Formula; System; Theory; Remark; Vacuum level at the polarization's positive face minus that at its negative face [eV]
a free-standing (011) film of 4 cation layers cut from polar orthorhombic (Pca21) HfO2; polar axis c, bare; HSE06 on r2SCAN+rVV10 geometries; "not checked against measurements; it may have no barrier to the lower form; only metastable"; -0.73
a free-standing (011) film of 8 cation layers cut from polar orthorhombic (Pca21) Hf0.5Zr0.5O2; polar axis c, Hf and Zr in alternate planes, with 1 HCl taken up on each face per 37 Å² cell; PBEsol on r2SCAN+rVV10 geometries; "not checked against measurements; it may have no barrier to the lower form; sensitive to the arrangement of H; only metastable"; -2.44
freestanding ZrO2 membrane with (101) faces and 8 cation layers, derived from the polar oIII polymorph (Pca2_1); polar axis c, with 3 H2O taken up on each face and 1 × (H⁺ taken off on the positive face and H⁺ added on the negative face) per 37 Å² cell; PBEsol on r2SCAN+rVV10 geometries; "not checked against measurements; sensitive to the arrangement of H"; -0.27